crystal	symmetry	functional	energy of formation [eV/atom]	experiment
SrCdGeS4	Ama2	r2SCAN+rVV10	-1.18	-
CaBr₂·6H₂O	P321, no. 150	r2SCAN+rVV10	-1.28	formation enthalpy = -597.2 kcal/mol for CaBr2(H2O)6 (298 K)